| Formula | Space group | Theory | Calculated band gap [eV] |
|---|---|---|---|
| AgPO3 | I-4 | GGA-PBE | 2.69 |